crystal & theory & result \\
\hline
Cu with 0.15% In, 33 nm grains and Σ5(100) twist boundaries & DFT (PBE) & activation energy for host-metal diffusion in the solute-covered grain boundary 1.04 eV; segregation energy E_seg -0.752 eV \\
polycrystalline Al containing 0.3% Ca (grain size 46 nm, Σ5(310) boundaries) & VASP (PBEsol) with Borisov's relation & activation energy for host-metal diffusion in the solute-covered grain boundary 1.31 eV; solute concentration in the grain interior 0.024 at%; segregation energy E_seg -1.36 eV; decimal logarithm of the life in hours 3.61 \\